DFT results

r2SCAN meta-GGA gives Zr$_{2}$Ni$_{3}$Zn$_{9}$ [C2/c] a Zr 4d PDOS at E$_{F}$ (states/eV/Zr atom) of 1.07, a Ni 3d PDOS at E$_{F}$ (states/eV/Ni atom) of 0.42 and a Zn 3d PDOS at E$_{F}$ (states/eV/Zn atom) of 0.011.